Computed values

alpha-Ge<sub>3</sub>N<sub>4</sub> by r²SCAN+rVV10 → hole effective mass in the lightest direction 0.50 m₀, m<sub>h</sub>* along the heaviest direction 45.79 m₀, splitting between the spin-up and spin-down valence band maxima 0.00 eV, vertical energy spacing from the valence band edge to the next band below 0.54 eV